Simulation summary

* CdIn4Sb4Se(10-11) slab [R3m], half a plane of In termination above Sb, In and Se and, on the other side, half a plane of In termination above Sb, In, Sb and Cd: r2SCAN+rVV10 mean surface energy 0.66 J/m², mean tensile surface stress averaged over directions 0.6 N/m
* Mg4IrPdSi2(0001) slab [P-6m2], Mg termination above IrSi and, on the other side, Mg termination above PdSi: r²SCAN mean surface energy 0.87 J/m², mean tensile surface stress averaged over directions 1.0 N/m